DFT results

| Formula | Symmetry | System | Theory | 50% quantile of the κL-weighted phonon frequency distribution for a 100 nm grain size [cm⁻¹] | 90% quantile of the κL-weighted phonon frequency distribution for a 100 nm grain size [cm⁻¹] |
|---|---|---|---|---|---|
| magnesium manganese selenide Mg₅MnSe₆ | C2/m | at 300 K | r2SCAN | 78 | 158 |
| BaCo₂(PO₄)₂ | R3̄ | at 300 K | r²SCAN+U | 88 | 245 |
| BiI3-type americium triiodide | - | at 300 K | r²SCAN+rVV10 | 18 | 43 |
| SrAlB₃O₇ | Cmme | at 600 K | r2SCAN | 188 | 669 |
| LiCaN | Pnma | at 600 K | r2SCAN | 120 | 312 |
| type-I clathrate silicon | - | at 300 K | r2SCAN | 115 | 243 |
| CrPSeS3 | C2/m | at 300 K | r²SCAN+rVV10 | 61 | 153 |
| strontium cobalt ruthenium oxide Sr₂CoRuO₆ | C2/m | at 600 K | r²SCAN+U | 107 | 318 |
| nickel palladium titanium oxide Ni₂PdTiO₆ | R3 | at 300 K | r²SCAN+U | 108 | 218 |
| CaPd(BO₃)₂ | R3̄ | at 600 K | r2SCAN | 109 | 240 |
| CrSbSe3 | Pnma | at 600 K | r²SCAN+rVV10 | 58 | 129 |
| Ga₄GeSb₂Te | I4̄2m | at 300 K | r²SCAN+rVV10 | 61 | 102 |